When the CHC(O)O* + O* → CC(O)O* + OH* step on the (110) surface of Mo is calculated with RPBE//rev-vdW-DF2, the activation barrier from the separately adsorbed reactants is 1.64 eV. We ran r²SCAN+rVV10//rev-vdW-DF2 on the reaction Ru(Me-amd)2* + H* → Ru(Me-amd)* + HMe-amd* on Ru(10-11) (HMe-amd: N,N'-dimethylacetamidine, Me-amd: N,N'-dimethylacetamidinate) (remark: the same calculation in rev-vdW-DF2 missed its lab check; the saddle is only one stage's, and another may be higher; DFT didn't follow the whole path) and found that its activation barrier from the separately adsorbed reactants is 2.45 eV.